Compound  Symmetry  Case  Theory  Result  observed
InKS₂  R-3m  -  r2SCAN+rVV10  electron effective mass 0.34 electron masses  -
Zr7Sn  P4/mmm  -  LDA  density 7.36 g/cm³; states at Fermi level 1.04 per eV per atom  -
AlPd₂Ti₂  I4/mmm  -  r2SCAN+rVV10  formation energy -0.64 eV per atom  -
In₃Se₄  R-3m  -  r2SCAN+rVV10  calculated band gap 0.00 eV  In3Se4 (phase not stated): optical gap = 0.55 eV (approximate, self-doped n-type)
O₈S₃  P1  -  r2SCAN+rVV10  volume 14.7 Å³ per atom  -
Rb3NbS4  Pnma  -  r2SCAN+rVV10  volume 31.5 Å³ per atom  -
thorium nitride iodide  Pmmn  no spin  r2SCAN+rVV10  formation energy -1.90 eV per atom  -
BeK₂Sb₂Sn  R3m  -  r2SCAN  calculated least direct gap 1.35 eV  -